[r²SCAN+rVV10] Nb_6 on O-terminated TiN(111), O filling every site of the next N layer, most favorable lying-down configuration (remark: an idealized termination): shortest Nb-Nb distance in the cluster = 2.32 Å, shortest distance to a surface O atom = 2.04 Å, sum of the Bader charges of the cluster atoms = 3.24 e, net spin magnetisation of the cluster by Hirshfeld partitioning = 0.1 Bohr magnetons, cluster–support adhesion energy, E_adh (gas-phase cluster fixed in the adsorbed geometry as reference, positive for binding) = 10.36 eV
[PBEsol] Ti(0001)-supported Nb6 cluster, most stable 3D or vertical isomer (remark: the program warned about an electronic state; the slab's magnetism may be an artefact): shortest Nb-Nb distance in the cluster = 2.58 Å, shortest distance to a surface Ti atom = 2.46 Å, net spin magnetisation of the cluster by Hirshfeld partitioning = 0.0 Bohr magnetons, cluster–support adhesion energy, E_adh (gas-phase cluster fixed in the adsorbed geometry as reference, positive for binding) = 19.39 eV
[r²SCAN+rVV10] a 6-atom Nb cluster on hydroxylated monoclinic HfO2(-111), with 2.3 terminal OH and 2.3 bridging OH per nm², lowest flat-lying form (remark: the flat form isn't level): shortest Nb-Nb distance in the cluster = 2.28 Å, shortest distance to a surface O atom = 2.09 Å, sum of the Bader charges of the cluster atoms = 1.52 e, net spin magnetisation of the cluster by Hirshfeld partitioning = 1.4 Bohr magnetons, cluster–support adhesion energy, E_adh (gas-phase cluster fixed in the adsorbed geometry as reference, positive for binding) = 9.29 eV
[PBEsol] Nb_2 on bare β-Mo₂N-type tetragonal W₂N(001), most favorable lying-down configuration (remark: the surface is metastable, as it has a lower form): shortest Nb-Nb distance in the cluster = 2.64 Å, shortest distance to a surface N atom = 2.03 Å, sum of the Bader charges of the cluster atoms = 0.77 e, net spin magnetisation of the cluster by Hirshfeld partitioning = 0.0 Bohr magnetons, cluster–support adhesion energy, E_adh (gas-phase cluster fixed in the adsorbed geometry as reference, positive for binding) = 10.33 eV